DFT results

formula	system	theory	remark	net spin within the atom's Voronoi cell [electrons]
Si	Ag_Si defect, charge 0, spin 1/2, about Cs symmetry, nucleus: Si with 3 Si at 2.32 to 2.35 Å and 1 Ag at 2.48 Å, 3.97 Å from the atom with the most spin	r²SCAN on HSE06 geometries	not the lowest state that a search found; not HSE06's ground state; may be spin-contaminated; sensitive to the k-mesh	-0.262
m-HfO₂	F_O–F_O center, charge -1, spin 1/2, on the O site with 3 Hf at a mean 2.08 Å and the O site with 3 Hf at a mean 2.08 Å, about C1 symmetry, nucleus: Hf with 6 O at 2.03 to 2.34 Å, 3.08 Å from the atom with the most spin	DD-PBE0 on HSE06 geometries	-	0.169